First-principles data

Q: What does PBEsol ΔSCF on r2SCAN+rVV10 geometries give for a C atom (in CH4Si; bonded to 3 H and Si) of the adsorbed product of the step O-H* + O-SiH2Me* → (O)2SiHMe* + H2 (earlier: SiH3Me binds at O-H and loses H as H2) on a-SiO2 (4.1 OH/nm²) (coverage 0.69 × 10¹⁴ cm⁻²) (remark: not checked against measurements; one small patch, and a learned potential made the glass; the surface is metastable, as it has a lower form; the product may have lower forms)?
A: The core-level C 1s binding-energy shift (relative to C bonded to 3 H and Si in gaseous SiH3Me) is -0.15 eV.

Q: What does r²SCAN give for an O atom (bonded to 1 In and 2 Ga at 1.84 to 2.08 Å) (the higher in coupling of 2 such) in amorphous In-Ga-Zn oxide (In:Ga:Zn = 1:4:1) (defect-free, quenched sample 6) (remark: such values missed their lab check; a learned potential made the glass)?
A: The NQCC C_Q for ¹⁷O is 6.54 MHz and the asymmetry parameter η of the electric field gradient tensor is 0.24.

Q: What does r²SCAN give for a V_O–2H complex near the o-Hf0.5Zr0.5O2(100)/a-SiO2 interface (at a depth of 3.0 Å in orthorhombic Hf0.5Zr0.5O2, measured from interface 1) (remark: one site in one model; shallow levels aren't counted; the passivant doesn't stay bonded at the defect; a nearby site is lower; a lower state of another sort isn't counted; its depth differs with its charge)?
A: The stable charge q for EF at the VBM of orthorhombic Hf0.5Zr0.5O2 is 4 e and the most stable charge state for EF at the conduction band minimum of orthorhombic Hf0.5Zr0.5O2 is -1 e.

Q: What does r2SCAN ΔSCF on r2SCAN+rVV10 geometries give for a C atom (in a molecule with no bond to the surface; bonded to 2 O and C) of intact adsorbed acetic acid on non-crystalline Si3N4 functionalized with NH2 at 4.3 groups/nm² and NH at 4.3 groups/nm² (coverage 0.86 × 10¹⁴ cm⁻²) (remark: not checked against measurements; one small patch, and a learned potential made the glass; the surface is metastable, as it has a lower form; less sure, as electrons probably drifted into a level that the hole pulls down)?
A: The C 1s core-electron binding energy shift (ΔCEBE) relative to C bound to 2 O and C in an isolated AcOH molecule is -2.29 eV and the final-state contribution to the C 1s core-level shift relative to C bonded to 2 O and C in gas-phase AcOH is -1.55 eV.

Task: estimate the r²SCAN result for interstitial O near the interface of HfO2/SiO2 on Si(110) (4.0 Å into the amorphous HfO2 from interface 3, the second interface of SiO2 with HfO2, bonded to 2 Hf + 1 O at charge 0, bonded to 3 Hf at charge -2, Fermi level at the VBM of Si, against O2 molecules) (remark: one site in one model; not checked against measurements).
Answer: defect formation energy E_f for q = 0 0.42 eV

Task: estimate the r2SCAN-D4/SMD//B3LYP-D4 result for oxidation of the Si-Si bond of cluster-model silicon, SiF3-SiF3, by H2O2 in water (3 extra explicit H2O, [etchant] = 1 M, multistep oxidation pathway) (remark: this method missed its lab check; no saddle was found, so a constrained structure stands in for it).
Answer: free-energy change at 25 °C on going from the separated reactants to the sixth transition state (cleavage of the Si-O bond) -5.1 kJ mol⁻¹

Task: estimate the r2SCAN+rVV10 result for an O vacancy near the interface of GeO2 on Ge(001) (0.6 Å into the amorphous GeO2 from interface 1, total charge 0, reaction: among the atoms of Ge-Ge + NH3, a step that breaks N-H and forms Ge-H) (remark: one path at one site in one model; a more direct path may be much lower; an end point may not be fully relaxed; not checked against measurements).
Answer: reverse reaction barrier 0.34 eV

Task: estimate the ωB97M-V/SMD//B3LYP-D4 result for the breaking of the Si-Ge bond in a cluster model of SiGe, SiH2(GeH3)-GeH3, on reaction with HF2⁻ in the aqueous phase (1 M etchant, 2 more waters treated explicitly, associative channel) (remark: this method missed its lab check; ωB97M-V's barriers for Ge and SiGe are far above those from measured etch rates).
Answer: Gibbs free energy of activation ΔG‡ at 25 °C for the greatest climb from the reactants or any previously reached minimum 80.3 kJ mol⁻¹, log10 of the per-bond transition state theory rate in s⁻¹ at 25 °C in 1 M etchant -1.3 and log_10 of the second-order transition-state theory rate constant per bond in M⁻¹ s⁻¹ (25 °C, dilute limit) -1.3

Task: estimate the r2SCAN on HSE06 geometries result for a titanium–fluorine defect pair (Ti_Zr–F_i) in monoclinic zirconia (charge -2, spin 1/2, about C1 symmetry, nucleus: O with 3 Zr at 2.13 to 2.20 Å and 1 Ti at 2.30 Å, 2.3 Å from the atom with the most spin).
Answer: CQ(¹⁷O) 0.55 MHz and spin-up minus spin-down electron count in the atom's Voronoi cell 0.012 electrons

Q: What does harmonic transition-state theory on rev-vdW-DF2 give for the reaction CHCHCHCHCCHCH* → CHCHCCHCHCHC* + H* on Ni/Si-terminated NiSi(010) (axes b < a < c) (remark: this method missed its lab check on barriers)?
A: The log10 kf(200 °C) in s⁻¹ is 4.0, the log10 kf(300 °C) in s⁻¹ is 5.6 and the log10 kf(400 °C) in s⁻¹ is 6.7.

Q: What does r²SCAN give for grain-boundary Rh in bcc Mo, S3 (112)[1-10] symmetric tilt boundary (one segregated atom for every 0.73 nm² of boundary) (remark: only its sign was checked against measurements)?
A: The Rice-Wang change in cleavage work per impurity atom (negative when embrittling), impurity at its minimum-energy site on either cleaved surface is -0.54 eV and the change in ideal work of separation per area, solute in its most stable free-surface site on either side is -0.12 J m-2.

Q: What does r²SCAN give for La on Hf's site next to a vacancy of O in HfZrO4 (Pc) (polar orthorhombic phase, Hf and Zr in alternate (001) planes, charge +1, on the O site with 2 Hf at 2.04 to 2.13 Å and 1 Zr at 2.17 Å) (remark: such values missed their lab check)?
A: The O 1s initial-state CLS (binding-energy scale, perfect-crystal reference) of one atom at a distance of 2.4 Å from the defect centre is -0.02 eV, the O 1s binding energy shift from the defect-free crystal in the initial-state approximation, for one atom 2.5 Å from the defect centre (lower value of 2 site types at this distance) is 0.01 eV, the O 1s BE(defective) − BE(pristine), initial state only, single atom, higher-valued of 2 kinds of site at 2.5 Å from the defect centre is 0.53 eV, the O 1s initial-state CLS (binding-energy scale, perfect-crystal reference) of one atom at a distance of 2.7 Å from the defect centre is -0.09 eV, the O 1s initial-state CLS (binding-energy scale, perfect-crystal reference) of one atom at a distance of 2.8 Å from the defect centre is -0.01 eV and the O 1s initial-state CLS (binding-energy scale, perfect-crystal reference) of one atom at a distance of 2.9 Å from the defect centre is 0.34 eV.